Calculated properties

Ta2O5 (amorphous), one Kr atom, at one cell's lowest site, centred 2.49 Å from the nearest atom of the undisturbed glass, closest contact Kr to O 2.79 Å by rev-vdW-DF2 on r2SCAN+rVV10 geometries (remark: not checked against measurements; a learned potential made the glass) → insertion energy (from the gas phase, negative when bound) 0.67 eV
vacuum-separated ZrO2 (112) slab containing 8 cation planes and constructed from the tetragonal structure (space group P42/nmc), indexed on a 3.6 × 3.6 × 5.2 Å cell, with 1 × (O replaced by NH) on each face per 37 Å² cell by r2SCAN+rVV10 (remark: not checked against measurements) → average bond length of surface OH bridging 2 metal atoms 2.33 angstrom, average Bader charge on surface OH groups coordinated to 2 metal atoms -0.74 e
otherwise hydrogen-covered silicon (110) face, band of the Si-H stretch of SiH bonded to Ge and two Si (2 modes per cell) at the reacting site after the step Si2H6(g) → Si2H5* + H* (at two bonded surface atoms (bare Si and bare Ge)), 1.3 nm² cell by GGA-PBEsol (remark: the product may have lower forms) → intensity-weighted average harmonic wavenumber 2082 cm-1
gallium(III) arsenide (GaAs) (space group F-43m, #216), Ga-site Ti at the Ga core of the 90° Lomer dislocation, Burgers vector 1/2⟨110⟩, line along ⟨110⟩, glide plane (001), core structure: 5/7 ring, one defect per 16.0 Å of line by r2SCAN meta-GGA (remark: not checked against measurements; the crystal between the cell's cores is strongly sheared) → bulk defect level (+1/0) above Ev 0.37 eV
periclase (magnesia), Mn_Mg center, charge +1, spin 2, about D4h symmetry, nucleus: Mn with 6 O at 1.98 to 2.17 Å, part of the defect and with the most spin by DD-PBE0 on HSE06 geometries → atomic spin population (Voronoi partitioning) 3.795 electrons
Ga on Si's site near the interface of Si3N4 on the polar faces of Al0.25Ga0.75N, 4.0 Å into the amorphous Si3N4 from interface 1, the metal face, (0001), of Al0.25Ga0.75N against Si3N4, at a site bonded to 4 N by HISS (remark: one site in one model; a metastable level in HSE06; its rebonding leaves an atom further out short of a bond; involves a charge at which the stack's own anions bond to each other; the same calculation in HSE06 missed its lab check) → energy of the +1/0 transition level relative to the valence-band edge of Al0.25Ga0.75N 1.51 eV
a-Ga2O3, Ga atom (neighbours O at 1.84, 1.85, 1.90 and 1.92 Å; nearest metal Ga at 2.95 Å; 1.72 Å from the defect) at an O vacancy (charge +2; the missing O was bonded to 3 Ga; nearest metals Ga at 1.7 Å, Ga at 2.1 Å, Ga at 2.8 Å, Ga at 3.1 Å and Ga at 3.6 Å) by r2SCAN ΔSCF (remark: not checked against measurements; a learned potential made the glass; includes a lasting rearrangement of the glass; without the cell's charged background, about 0.2 eV higher per unit of positive charge) → Ga 2p binding energy relative to the average for gallium in the defect-free film 1.25 eV
hafnium zirconate (HfZrO4) (space group Pc, #7), (V_Zr–V_O) defect complex, on the O site with 1 Hf + 2 Zr neighbours at a mean 2.11 Å, net spin 0 μB at charge -2 and 1 μB at charge -3 by HSE06 hybrid DFT (remark: such values missed their lab check) → reorganization energy in charge state -2, from the optimized geometry of charge state -3 1.19 eV, Huang–Rhys factor on the q = -2 potential energy surface, starting from the q = -3 structure 35, effective phonon energy at charge -2, -2/-3 configuration coordinate 29 meV, reorganization energy in charge state -3, from the optimized geometry of charge state -2 1.05 eV, Huang–Rhys factor on the q = -3 potential energy surface, starting from the q = -2 structure 30, effective phonon energy at charge -3, -2/-3 configuration coordinate 28 meV
alpha-quartz silicon dioxide (space group P3221, #154), Os_Si center, charge +2, spin 1, about C2 symmetry, nucleus: O with 2 Si at 1.59 to 1.64 Å, 3.52 Å from the atom with the most spin, mean of 2 alike by DD-PBE0 on HSE06 geometries (remark: the ground state is unsure) → isotropic part of the ¹⁷O hyperfine tensor -0.50 MHz, anisotropic part b of the ¹⁷O hyperfine interaction (A∥ = a_iso + 2b) -0.41 MHz, ¹⁷O quadrupolar coupling constant CQ -5.32 MHz, atomic spin population (Voronoi partitioning) 0.002 electrons
C substituting for Si at the coincidence interface of C54 TiSi2(001) with Ti-terminated TiN(111), one solute atom per 1.38 nm², matched at 7:19 surface cells, rotated by 4.2°, TiN strained by -3.1% and -3.6%, with a the shortest axis and c the longest by GGA-PBEsol (remark: the same calculation in r2SCAN missed its lab check; an idealized interface, with no sites tried inside the TiN; the host has moments that may be an artifact; the interface was relaxed in a higher electronic state; the fracture surfaces are metastable; the conductor would break within itself first) → Rice-Wang strengthening energy per solute atom (positive = strengthening, negative = embrittling), solute remaining on the TiN surface -0.03 eV
bare GaN(10-10) surface, band of the symmetric C-H stretch of CH3 bonded to Si (the higher in wavenumber of 2 such; 2 modes per cell) at the reacting site after the step SiMe3(NMe2) → SiMe3* + NMe2*, 1.0 nm² cell by r2SCAN+rVV10 (remark: the product may have lower forms) → intensity-weighted average harmonic wavenumber 3014 cm-1, anharmonic wavenumber estimated from a Morse potential 2886 cm-1, harmonic wavenumber after deuteration (H → D) 2169 cm-1
interstitial H near the interface of amorphous Y2O3 on amorphous SiO2, 1.3 Å into the amorphous SiO2 from interface 1, bonded to 1 O at charge +1, bonded to 1 Si at charge -1 by TASK (remark: one site in one model; includes a wider rearrangement of the stack; not converged with the cell's size; the same calculation in HSE06 missed its lab check) → +1/-1 trap level above the valence band edge of amorphous Y2O3 2.41 eV
CoSi (space group P213), free-standing 1.1 nm thick (100) film, 20 atomic layers, both faces Co/Si-terminated and cut 0.87 Å above the next Co/Si layer, with 5.2 N atoms/nm² adsorbed in an ordered layer on the top face, 300 K, current along the less conductive in-plane <100> axis by RPBE on rescaled r2SCAN geometries (remark: not checked against measurements; functionals differ widely on its moments) → ballistic conductance per unit width for a Fermi level shift of -0.2 eV 3.82 G₀/nm, ballistic conductance per unit width for a Fermi level shift of -0.1 eV 3.60 G₀/nm, ballistic conductance per unit width for a Fermi level shift of +0.1 eV 3.49 G₀/nm, ballistic conductance per unit width for a Fermi level shift of +0.2 eV 3.84 G₀/nm
an O vacancy near the interface of GeO2 on Ge(111), 2.3 Å into the amorphous GeO2 from interface 1, at a site bonded to 2 Ge by HISS (remark: one site in one model; one charge is only metastable; the same calculation in HSE06 missed its lab check) → E(+2/+1) − EV, with EV of Ge -0.44 eV, E(+2/0) − EV, with EV of Ge -0.65 eV, E(+1/0) − EV, with EV of Ge -0.87 eV
zinc telluride (ZnTe) (space group F-43m, #216), Mg_Zn center, neutral, 1e20 defects/cm³ by PBEsol (partly with r2SCAN force constants) + T-matrix and Boltzmann transport (remark: the same calculation in r2SCAN missed its lab check; the change in the bonds probably reaches beyond the atoms calculated) → κL at 200 K 26.6 W/mK, κL at 400 K 12.8 W/mK, κL at 600 K 7.80 W/mK
indium gallium oxide (amorphous, 1 In per 2 Ga), O atom (bonded to 1 In and 2 Ga at 1.85 to 2.30 Å), defect-free, quenched sample 3 by HSE06 on r2SCAN geometries (remark: such values missed their lab check; a learned potential made the glass) → nuclear quadrupole coupling constant C_Q of ¹⁷O 6.41 MHz
4H-SiC (space group P63mc), S on C's site next to S on C's site, 4H polytype, charge +1, spin 1/2, on the hexagonal site of C and the quasi-cubic site of C, about Cs symmetry, nucleus: Si with 4 C at 1.88 to 1.89 Å, 2.73 Å from the atom with the most spin, mean of 2 alike by PBEsol on HSE06 geometries (remark: the isotropic part lacks core polarization) → isotropic part of the ²⁹Si hyperfine tensor -23.8 MHz, anisotropic HF interaction constant b for ²⁹Si (defined by A∥ = a + 2b) -1.35 MHz
amorphous Ni48Al12O40, melt-quenched, begun with parallel moments by GGA-PBEsol (remark: its elements have begun to separate, so it may depend on the cell's size; a learned potential made the glass) → approximate Ni contribution to the projected density of states at the Fermi level 92 %, approximate Al contribution to the projected density of states at the Fermi level 0.0 %, approximate O contribution to the projected density of states at the Fermi level 8 %
amorphous HfSiO4, reaction Si-O + CH3OH → Si-OCH3 + H-O of one molecule with one Si-O bond, at the bond with the lowest transition state found by PBE0-D3(BJ) on r2SCAN+rVV10 geometries (remark: barely checked against measurements; a learned potential made the glass; probably about 0.2 eV too low, to judge by coupled cluster on molecules; the search is unsure in glasses with a metal; the molecule may have easier ways to react; the attacked bond doesn't fully break; includes the molecule's move from another atom, where it may react more easily) → barrier to reaction from the molecule's energetically most favourable state beside the bond 1.41 eV
Ge(001)-(2×1) with all other surface sites capped by H, reaction SiCl3* + H* → SiCl2* + HCl(g) (elimination from an adsorbed fragment; the group's Cl leaves with the other site's H, and its Si atom bonds to that site) at the two atoms of one dimer (Ge-SiCl3 and Ge-H), 2.56 nm² cell by HSE06-D3(BJ)//r2SCAN+rVV10 (remark: not checked against measurements) → activation energy barrier (Ea) 2.78 eV, reverse activation energy from the adsorbed products 0.91 eV
interstitial Zr in amorphous InGaZnO4, charge +4, mean over cells by PBEsol on r2SCAN geometries (remark: not checked against measurements; a learned potential made the glass; a lower path may be missing) → barrier for 10 Å migration out of its deepest site 3.73 eV
amorphous In-Ga-Zn-O (In:Ga:Zn = 4:1:1), O atom (bonded to 3 In and 1 Zn at 2.10 to 2.23 Å), defect-free, quenched sample 5 by r2SCAN meta-GGA (remark: such values missed their lab check; a learned potential made the glass) → nuclear quadrupole coupling constant C_Q of ¹⁷O -2.72 MHz, EFG asymmetry parameter η 0.23
indium gallium oxide (amorphous, 1 In per 5 Ga), Ga atom (bonded to 5 O; to 6 O without the defect; 2.85 Å from the defect) at an O vacancy holding two H (charge +2; as one H on metal and a hydroxyl; the missing O was bonded to 1 In and 2 Ga; nearest metals Ga at 1.8 Å, Ga at 1.9 Å, In at 2.3 Å, Ga at 3.1 Å and Ga at 3.3 Å) by LAK on r2SCAN geometries (remark: such values missed their lab check; a learned potential made the glass) → gallium-71 quadrupolar coupling C_Q 30.9 MHz
one Bi adatom on free-standing monolayer 1H-MoS2 with one Mo replaced by Re, at its deepest site by r2SCAN+rVV10 → magnitude of z relative to the sheet midplane 3.98 angstrom, net Bader charge of Bi 0.25 e, Hirshfeld-partitioned spin magnetization on Bi 0.00 μB, N↑ − N↓ 0.0 μB, minimum Bi–S distance 2.41 angstrom
the aqueous cleavage of the Si-O bond of Si(OH)3-OSi(OH)3 (a cluster model of SiO2) by H3PO4, 2 further explicit waters, etchant at 1 mol/L, associative path by ωB97M-V/SMD//B3LYP-D4 (remark: this method missed its lab check; the change with temperature is unreliable) → activation free energy at 80 °C (largest rise from the reactants or any earlier minimum) 79.5 kJ mol⁻¹, log10 k (Eyring, per bond, k in s⁻¹, 80 °C, 1 M etchant) 1.1, activation free energy at 160 °C (largest rise from the reactants or any earlier minimum) 95.4 kJ mol⁻¹, log10 k (Eyring, per bond, k in s⁻¹, 160 °C, 1 M etchant) 1.4
gas-phase reaction HfCpCl3 + Si(OH)3(Si(OH)3) → Hf(Si(OH)3)Cl3 + Si(OH)3(cyclo[CHCHCHCHCH]), second reactant: a molecular model of an oxygen vacancy, which is an Si-Si bond; surface modeled: silica by ωB97X-D3(BJ) → first reactant's reacting Hf–C bond length 2.47 angstrom, Hf–C Mayer bond order in the first reactant (reacting bond) 1.82, Hirshfeld stockholder charge of the first reactant's hafnium atom 0.56 e, interatomic distance of the second reactant's Si–Si bond involved in the reaction 2.32 angstrom, Mayer bond order of the reactive silicon–silicon bond in reactant 2 0.88, reaction-site Si charge in the second reactant from Hirshfeld population analysis 0.42 e
HCOOH adsorbed on bare bixbyite-structured In2O3(111), coverage 0.56 per nm², intact by r2SCAN+rVV10 (remark: at best metastable, as a reacted form is lower in r2SCAN+rVV10; a bond of the surface opens) → adsorbate net charge from Bader analysis -0.12 e, adsorption-induced vacuum level shift 0.12 eV
β-trisilicon tetranitride, (C_Si–C_Si) defect complex, net spin 1 μB at charge -1 and 0 μB at charge -2, in a metastable form at charge -2 by HSE06 hybrid DFT (remark: one charge is never the lowest (negative U); such energies were too low in their lab check) → vertical emission energy for radiative electron capture at charge state -1 0.47 eV, E_opt (vertical), electron photoionization to the conduction band from charge -2 2.28 eV, vertical PL energy, valence band hole captured by the defect at q = -2 3.48 eV, vertical photoionization energy for hole emission from charge state -1 5.29 eV
LaAlO3 (amorphous), reaction Al-O + H2S → Al-SH + H-O of one molecule with one Al-O bond, at one 1.76 Å bond picked as typical, with the attacked Al bonded to 4 O, and the leaving O to 2 Al and 1 La at angles of 120° and 134° to the bond by r2SCAN on r2SCAN+rVV10 geometries (remark: the same calculation in r2SCAN+rVV10 missed its lab check on reaction energies; a learned potential made the glass; other bonds change too; the search is unsure in glasses with a metal; the molecule falls apart with no barrier; the attacked bond doesn't fully break) → reaction energy ΔE referenced to the isolated molecule and the bare glass, negative if favorable 2.50 eV
the reaction IrCp(CO)2* → Ir(cyclo[CCHCHCHCH])(CO)2* + H* on Ir(111) precovered with 5.0 O per nm², 1.61 nm² cell by RPBE//rev-vdW-DF2 (remark: an adsorbate's ring lies on the surface, and has nearly left its metal) → activation energy (Ea) relative to the adsorbed reactant state 0.54 eV
Al2O3 on (0001)-oriented GaN, Ga atom (bonded to 2 N at 1.92 to 1.95 Å and 2 O at 1.93 to 1.97 Å; 1.8 Å from the defect's centre; 0.9 Å into the GaN from the interface at the Ga face (0001) of GaN) at an N vacancy (charge +3; 1.5 Å into the GaN from the interface at the Ga face (0001) of GaN) in a stack by PBEsol ΔSCF on HSE06 geometries (remark: atoms' shifts narrowly missed their lab check; one small model of the interface; the glass has partly ordered; includes a wider rearrangement of the stack; atoms move off their sites) → Ga 2p core-level shift (CLS) from the mean binding energy inside the GaN in the absence of the defect 1.74 eV, initial-state Ga 2p CLS vs. the mean line of the defect-free GaN interior 1.47 eV, screening contribution to the Ga 2p core-level shift, referenced to the average inside the GaN without the defect 0.27 eV
3C-gallium(III) phosphide, (H_i–Te_P) defect complex, charge +1, spin 1/2, about Cs symmetry, nucleus: P with 4 Ga at 2.36 to 2.37 Å, 2.36 Å from the atom with the most spin, mean of 2 alike by r2SCAN on HSE06 geometries (remark: this charge is never the stable one; the isotropic part lacks core polarization) → A_iso(³¹P) 69.4 MHz, ³¹P dipolar HFC A_dip (A∥ = A_iso + 2A_dip) 11.1 MHz